Computed values

Calculations on a Ga atom (in C2H6Ga; bonded to 2 C, and to O of the surface) of reacted GaMe3 (split into C2H6Ga (on O) and CH3 (on Si)) on amorphous SiO2 with 4.1 Si-CH3 per nm² (coverage 0.69 per nm²) with PBEsol ΔSCF on r2SCAN+rVV10 geometries (remark: its lab check passed, but had no case like this; one small patch, and a learned potential made the glass; its calibration, in a metal, may not carry over; other products may be lower) yield a core-level Ga 2p3/2 binding energy (from the vacuum level of the adsorbate-free surface, calibrated to one measured line) of 1122.98 eV.
With rev-vdW-DF2 in Quantum ESPRESSO on VASP's geometries, we obtain for an R-type WS₂ homobilayer with AbA BcB stacking (stacking listed bottom to top, anions in uppercase) (remark: not checked against measurements) an electrostatic potential step (vacuum above minus below) of -60.6 mV.
With r²SCAN, we obtain for the Nᵢ defect in zinc oxide (ground-state configuration in each charge state) (remark: not checked against measurements) a lowest principal value of the elastic dipole (positive if it expands the crystal) (charge 0) of 9.6 eV, a middle principal value of the elastic dipole (positive if it expands the crystal) (charge 0) of 9.9 eV and a highest principal value of the elastic dipole (positive if it expands the crystal) (charge 0) of 12.7 eV.
Calculations on a Si atom (bonded to 2 Si at 2.35 to 2.38 Å and 1 Ge at 2.39 Å; 2.1 Å from the defect's centre; 4.8 Å into the Si0.75Ge0.25 from the interface) at a Si vacancy (charge -2; 4.5 Å into the Si0.75Ge0.25 from the interface) in a stack of SiO2 on Si0.75Ge0.25(110) strained to Si with HSE (remark: one small model of the interface) yield an intrinsic-atomic-orbital (IAO) charge of Si (ground state) of -0.09 e.